DFT results

According to r2SCAN, orthorhombic barium titanium sulfide (Cmc2_1) (remark: elastically unstable) has an elastic constant C11 of 87.2 GPa, an elastic constant C12 of 30.6 GPa, an elastic constant C13 of 13.6 GPa, an elastic constant C22 of 81.7 GPa, an elastic constant C23 of 16.2 GPa and an elastic constant C33 of 109 GPa.
According to r2SCAN, Ta4MoRh (P4/mmm) has a real part of the dielectric constant at a wavelength of 633 nm of -7.0 and an Im(ε) at 633 nm of 28.
At the r2SCAN level, triclinic BaCa3Rh (P1) shows a Drude plasma energy ħΩ_p of 1.87 eV, a r.m.s. Fermi speed of 2.71 ×10⁵ m/s, an interconnect figure of merit ρλ of 41.0 ×10⁻¹⁶ Ω m², a minimum plasma frequency of 1.48 eV, a maximum plasma frequency of 2.08 eV and a resistivity scaling figure of merit ρλ for the best axis of 35.1 ×10⁻¹⁶ Ω m².
According to r2SCAN, K2NiF4-type Ba2RuO4 (I4/mmm) has a bare Drude plasma energy of 2.43 eV, a minimum unscreened plasma energy over polarizations of 0.54 eV, a lowest plasmon excitation energy of 1.25 eV, a spectral width of the transmission window above the plasmon of 0.83 eV, a percentage of solar radiation absorbed by an opaque slab of 74 % and a T_lum (film thickness 10 nm) of 78 %.
According to r2SCAN+rVV10, monoclinic K2SnTe6U2 (C2/m) has a hole effective mass along the a axis of 3.9 m_e.
According to r2SCAN, rhombohedral BaCa2MoO6 (R-3) has a minimum Mo–O interatomic distance of 1.93 Å, a minimum Ca–O interatomic distance of 2.29 Å and a minimum Ba–O interatomic distance of 2.70 Å.
According to r2SCAN, monoclinic Ag2Al3Zn4 (C2/m) (remark: metallic, and in good metals electrons carry most of the heat) has a B/G of 3.22, a speed of longitudinal sound waves of 4.41 km/s, a speed of sound (transverse waves) of 2.07 km/s, an average sound velocity of 2.33 km/s, a Debye temperature of 276 K and a theoretical minimum κ_L of 0.76 W/m-K.
At the r2SCAN+U+rVV10 shifted to the HSE06 gap level, monoclinic Cl6CoNi2 (C2/m) shows an energy at which direct absorption first reaches 1 per micrometre of 4.52 eV, a calculated onset–gap separation (E_onset − E_gap) of 0.34 eV, an energy at which direct absorption first reaches 10 per micrometre of 4.71 eV, an α_direct at λ = 589 nm of 0.00 per μm and an ideal solar conversion efficiency of a 0.5 micron thick PV cell without phonon-assisted absorption of 0.0 %.